Calculated properties

Compound & Case & Theory & Remark & Result \\
\hline
Si0.5Ge0.5(100)-2×1 surface with one hydrogen atom bonded to each end of every dimer & reaction Si-H* + BCl3 → Si-Cl* + BHCl2, supercell area of 1.22 nm² & r²SCAN+rVV10 & not checked against measurements; one random arrangement of the alloy & reaction energy (from the separated reactants to the adsorbed products) -0.39 eV; reaction energy (from the separated reactants to the separated products) -0.23 eV; desorption energy of the gaseous product 0.16 eV \\
(0001) surface of β-Si3N4 covered by 6.0 NH2 and 6.0 NH per nm² & reaction N-H* + N-SiH(NMe2)2* → (N)2SiH(NMe2)* + HNMe2 (later ligand exchange; following N-H* + SiH(NMe2)3 → N-SiH(NMe2)2* + HNMe2; the grafted Si is bonded to one NH of the surface), surface supercell of 1.50 nm² & rev-vdW-DF2//r²SCAN+rVV10 & not checked against measurements; may be largely strain & reaction energy (to the separated products) 1.29 eV; reaction energy (to the adsorbed products, before desorption) 1.03 eV; desorption energy of the gaseous product 0.26 eV \\
surface reaction C5* (ring) → CCCCC* on Ir(211) & ring-C5: a ring of bare carbon atoms & rev-vdW-DF2 & not checked against measurements & reaction energy (each species adsorbed separately) -1.39 eV \\
reaction Ni(CH3C(O)CHC(CH2)O)(acac)* → Ni(acac)* + CH3C(O)CHC(CH2)O* on Si-terminated NiSi2(111) & acac: acetylacetonate & r²SCAN+rVV10//rev-vdW-DF2 & this method puts whole depositions too far uphill & reaction energy (each species adsorbed separately) -0.58 eV \\